Computed values

Q: What does PBE give for Au2PbP2 [Cmcm]?
A: The density of states within about 0.2 eV of the Fermi energy is 0.333 states/eV per atom.

Q: What does PBEsol give for a 2D sheet of SbNbC2 (-2.4% uniaxial strain in its plane, at right angles to a shortest lattice vector)?
A: The computed bandgap is 0.68 eV.